Calculated properties

La4AlN3 (I4mm, #107) / r2SCAN / volume per atom 21 A^3/atom
V6O11F (Amm2, #38) / r2SCAN / volume per atom 10 A^3/atom
SrAgSF (P4/nmm) / r2SCAN+rVV10 / volume per atom 18 A^3/atom
Ti3Cu2O (P4_132, #213) / r2SCAN / volume per atom 13 A^3/atom
CsSc7In6Te14 (R-3, #148) / r2SCAN+rVV10 / volume per atom 31 A^3/atom
V2Mo3O12 (P1) / r2SCAN+U / volume per atom 17 A^3/atom
K15MgIn15SnO32 (Cm, #8) / r2SCANh / volume per atom 14 A^3/atom
Mn3Nb8O16 (Pmna) / r2SCAN / volume per atom 12 A^3/atom
CuReCl4 (P6_3mc, #186) / r2SCAN+rVV10 / volume per atom 21 A^3/atom
Ca2Pd6B (Fm-3m) / r2SCAN / volume per atom 16 A^3/atom
MnTa12Mo11O48 (Fmmm, #69) / r2SCAN+U / volume per atom 12 A^3/atom
NaBa2AlO4 (Cmc2_1, #36) / r2SCAN / volume per atom 17 A^3/atom
TiSiTe (P4/ncc, #130) / r2SCAN+D4 / volume per atom 21 A^3/atom